{"compound": "anatase-phase TiO2/SiO2 superlattice with (001) interfaces", "system": "5 + 1 cation planes per period, cell relaxed to zero stress, I-4m2", "method": "r2SCAN+rVV10", "remark": "not checked against measurements; functionals give different space groups", "average Ti bond length [Å]": 1.935, "shortest Ti bond length [Å]": 1.906, "Ti effective coordination number": 5.9, "largest Ti displacement magnitude u_max from ideal positions [Å]": 0.15, "average Si bond length [Å]": 1.804, "shortest Si bond length [Å]": 1.720}